LAK + defect scattering theory gives an added Al atom in Al3Li (space group Pm-3m) (having taken the site of one Li, which it pushed off) (remark: not checked against measurements; less reliable, as a host atom has left its site) a residual resistivity in the dilute limit of 4.53 μΩ cm per at.%.
optB86b-vdW on r2SCAN geometries gives Ga replacing N in Ti2AlN (space group P6_3/mmc) (remark: not checked against measurements) a solution energy (against bulk Ga and N2) of 7.02 eV.
PBEsol ΔSCF on r2SCAN+rVV10 geometries predicts that a Cl atom (bonded to Ta, and to 2 Hf of the surface) of intact adsorbed TaCl5 on clean monoclinic HfO2(001) surface (coverage 0.95 per nm²) (remark: not checked against measurements; the surface is metastable, as it has a lower form; at best metastable, as a reacted form is lower) has a core-level Cl 2p3/2 binding-energy shift (relative to Cl bonded to Ta in gaseous TaCl5, a mean over 5 such atoms) of -0.90 eV.
r2SCAN with a full core hole gives a hydroxyl's O at interstitial H (charge +1) in amorphous In-Ga oxide (In:Ga = 2:1) (remark: such values missed their lab check; a learned potential made the glass; some sites include a lasting rearrangement of the glass) a scatter (1σ) of the shift of the centroid of the O K-edge absorption (over 33 sites) of 0.25 eV, a shift of the centroid of the O K-edge absorption (relative to the same atom without the defect, mean over the 7 sites where it's bonded to 2 In) of 0.73 eV, a shift of the centroid of the O K-edge absorption (relative to the same atom without the defect, mean over the 4 sites where it's bonded to 2 In and 1 Ga) of 0.76 eV, a shift of the centroid of the O K-edge absorption (relative to the same atom without the defect, mean over the 11 sites where it's bonded to 3 In) of 0.95 eV, a shift of the centroid of the O K-edge absorption (relative to the same atom without the defect, mean over the 3 sites where it's bonded to 1 In and 1 Ga) of 0.95 eV and a shift of the centroid of the O K-edge absorption (relative to the same atom without the defect, mean over the 7 sites where it's bonded to 1 In and 2 Ga) of 0.98 eV.
r2SCAN+rVV10 predicts that a C atom (in a molecule with no bond to the surface; bonded to H and 2 C) of intact adsorbed hexafluoroacetylacetone (enol) on amorphous Si3N4 (NH2: 4.3 nm⁻², NH: 4.3 nm⁻²) (coverage 0.86 per nm²) (remark: one small patch, and a learned potential made the glass; the surface is metastable, as it has a lower form; at best metastable, as a reacted form is lower) has a bond length C-H of 1.08 Å, a shortest bond length C-C of 1.36 Å, a longest bond length C-C of 1.43 Å and a height above the adsorbate-free surface's top heavy atom of 1.0 Å.
HISS predicts that a Si dangling bond (backed by three O) with added CH3 near the interface of SiO2 on Si0.75Ge0.25(110) strained to Si (4.3 Å into the amorphous SiO2 from interface 2) (remark: one site in one model; the site was built around H, so may be tight; a lower structure may be missing; not checked against measurements) has a passivation reaction energy (negative if exothermic) exchanging atoms with graphite and H2 molecules (Fermi level at mid-gap of Si0.75Ge0.25) of -2.83 eV and a passivation reaction energy (negative if exothermic) from CH4, releasing 1/2 H2 (Fermi level at mid-gap of Si0.75Ge0.25) of -1.38 eV.
HSE06 on r2SCAN geometries gives a Ga atom (bonded to 4 O; 3.12 Å from the defect) at an O vacancy (charge 0; the missing O was bonded to 3 Ga; nearest metals Ga at 1.4 Å, Ga at 1.6 Å, Ga at 2.3 Å, Ga at 3.1 Å and Ga at 3.6 Å) in Ga2O3 with an amorphous structure (remark: such values missed their lab check; a learned potential made the glass) a quadrupole coupling C_Q of ⁷¹Ga of -14.9 MHz.
rev-vdW-DF2 predicts that adsorbed SiH2CH3 on the silicon-terminated (111) surface of NiSi2 already bearing 1.7 PF3 per square nanometer (1.15 nm² cell) (remark: this method missed its lab check on clean surfaces; an adsorbed state may be short-lived) has a formation energy (against CH4(g), SiH4(g) and H2(g)) of -0.58 eV and a change in adsorption energy from the clean surface (positive if weaker) of -0.08 eV.
RPBE//rev-vdW-DF2 predicts that SiH3(ads) on HfSi(210) (Si-term., b < c < a) (remark: the same calculation in rev-vdW-DF2 missed its lab check) has a formation energy (against SiH4(g) and H2(g)) of -0.43 eV.
HSE06 predicts that a Ga vacancy near the interface of amorphous Al2O3 on β-Ga2O3(-201) (2.3 Å into the β-Ga2O3 from interface 1) (remark: one site in one model; this method missed its lab check) has a transition level above valence band of β-Ga2O3 (-1/-2) of 1.91 eV and a transition level above valence band of β-Ga2O3 (-2/-3) of 2.22 eV.
HSE06 predicts that Bi on a lattice site complexed with Bi on a lattice site in Si (net spin 1 μB at charge +1 and 0 μB at charge 0) (remark: one charge is never the lowest (negative U); it has rearranged away from the named sites; the pair isn't bound at some charges; from an extrapolated curve; such values missed their lab check) has a relaxation energy (charge 0, from the geometry of charge +1) of 0.36 eV.
ωB97X-D3(BJ) predicts that the transition state for the gas-phase protolysis reaction RuOF4 + HI → RuOF3I + HF (singlet path) has a magnitude of the imaginary frequency of 750 cm-1 and a total Hirshfeld charge on the first reactant's atoms of -0.25 e.
r2SCAN+rVV10 predicts that a C atom (bonded to 3 H and C) of intact adsorbed SiMe3(OEt) on hydroxylated monoclinic ZrO2 (-111) facet with 4.5 μ-OH groups per nm² (coverage 0.75 per nm²) (remark: a bond of the surface opens) has a bond length C-H of 1.09 Å, a bond length C-C of 1.51 Å and a height above the adsorbate-free surface's top heavy atom of 2.3 Å.
PBE0-D3(BJ)//ωB97X-D3(BJ) gives gaseous Ni(C2H5)Cl2I (remark: spin-contaminated; a ground state's spin is unsure; a species has a lower, rearranged form) an energy of the singlet relative to the triplet of 2.9 kJ/mol.
binary-encounter-Bethe (BEB) theory on G0W0 levels//ωB97X-D3(BJ) gives gaseous Si(allyl)Cl3 (name: (allyl)trichlorosilane) (remark: this method missed its lab check) a peak total electron-impact ionization cross section of 20.5 Å².
DD-RSH-CAM predicts that Ge replacing Te in alpha-Bi2Te3 (on the 6c site with 3 Bi + 2 Te neighbours at a mean 3.36 Å) (remark: a further charge may be stable; a charge may not be stable; this method missed its lab check) has a highest stable charge of 4 e.
binary-encounter-Bethe (BEB) theory on G0W0 levels//ωB97X-D3(BJ) predicts that gaseous Zn(O2CH)2 (name: bis(formato)zinc) (remark: not checked against measurements) has a total electron-impact ionization cross section at 100 eV of 12.2 Å², a total electron-impact ionization cross section at 200 eV of 11.1 Å², a total electron-impact ionization cross section at 500 eV of 7.38 Å² and a total electron-impact ionization cross section at 1000 eV of 4.75 Å².
PBEsol + Landauer transport gives interstitial B at the Σ9 (221)[1-10] symmetric tilt grain boundary in fluorite CoSi2 (0.79 solute atoms per nm²) (remark: the same calculation in r2SCAN missed its lab check on pure metals' clean boundaries; the solute hardly binds there; the solute's site lies off the boundary plane; may not be converged) a specific resistance added to the clean boundary's of 0.050 fΩ m² and a specific resistance of 1.95 fΩ m².
r2SCAN+rVV10 predicts that Bi_2 cluster on the clean GaN(10-10) surface (lowest heaped or upright form) has a shortest Bi-Bi distance within the cluster of 2.67 Å, a shortest distance to a surface Ga atom of 3.25 Å, a net Bader charge on the cluster of 0.09 e, a net Hirshfeld spin moment on the cluster of 0.2 μB and an adhesion energy against the free cluster frozen in this shape (positive if bound) of 0.62 eV.
PBEsol on r2SCAN geometries gives In replacing Si in Ni3Si (space group Pm-3m) (remark: not checked against measurements) a solution energy (against bulk In and bulk Si) of 2.20 eV.
HSE06 on r2SCAN geometries gives an O atom (bonded to 1 In and 2 Zn; 2.97 Å from the defect) at interstitial H (charge -1; as H on metal; nearest metals In at 1.8 Å, In at 1.9 Å, Zn at 2.9 Å, In at 3.0 Å and In at 3.2 Å) in In-Zn-O in the amorphous phase (In:Zn at. ratio 2:1) (remark: such values missed their lab check; a learned potential made the glass; usually not the lowest form at this charge) a quadrupole coupling C_Q of ¹⁷O of 4.82 MHz.
r2SCAN on HSE06 geometries gives Si on Hf's site next to interstitial H in HfZrO4 (space group Pc) (polar orthorhombic phase, Hf and Zr in alternate (001) planes, charge 0, spin 1/2, about C1 symmetry, nucleus: H with 1 O at 1.00 Å, part of the defect, 1.89 Å from the atom with the most spin) (remark: this charge is never the stable one) an isotropic ¹H hyperfine coupling a of 5.09 MHz, an axial ¹H hyperfine coupling b (A∥ = a + 2b) of 36.4 MHz and a net spin on the atom (in its Voronoi cell) of 0.219 electrons.
r2SCAN+rVV10 predicts that monoclinic (P21/c) Hf0.25Zr0.75O2 with Al on 12.5% of the cation sites and compensating vacancies on 3.12% of the O sites (stress-free, one quasi-random Zr21Hf7Al4O62 cell) has an effective coordination number of Al of 5.4, a mean bond length of Al of 1.927 Å, an effective coordination number of Zr of 6.5, a mean bond length of Zr of 2.128 Å, an effective coordination number of Hf of 6.4 and a mean bond length of Hf of 2.115 Å.
DD-PBE0 on HSE06 geometries gives S replacing C complexed with B replacing Si in 4H-SiC (4H polytype, charge 0, spin 1/2, on the hexagonal site of C and the hexagonal site of Si, about Cs symmetry) (remark: the cell is far too small for this state; sensitive to the k-mesh) a net spin on all the B atoms of 0.00 electrons, a net spin on all the C atoms of 0.25 electrons, a net spin on all the S atoms of 0.02 electrons and a net spin on all the Si atoms of 0.73 electrons.